First-principles data

| Crystal | Symmetry | System | Theory | Bulk modulus [GPa] |
|---|---|---|---|---|
| Mg$_{2}$Pb$_{4}$Se$_{5}$Te | No. 164 | in the Pb$_{4}$Cd$_{2}$Se$_{5}$Te lattice | HSE06 | 48 |
| PbCdCl$_{6}$ | No. 148 | - | SevenNet-0+D3(BJ) (machine-learned potential) | 27 |
| SrAl2SnO6 | P-3m1 | - | HSE06+D3 | 160 |
| BAl$_{2}$P$_{2}$As | No. 156 | - | r2SCAN | 97 |